Simulation summary

crystal	space group	functional	elastic constant C44 [GPa]	Poisson's ratio (Hill average)	longitudinal speed of sound in a polycrystal [km/s]	transverse speed of sound in a polycrystal [km/s]	elastic Debye temperature [K]
AgZnPO4	I-4	MACE-MPA-0 (machine-learned potential)	26.06	0.337	4.265	2.116	290.3
tetragonal Hf2Ir3Sc	P4/mmm	PET-OMAD-S (machine-learned potential)	82.61	0.340	4.066	2.002	261.2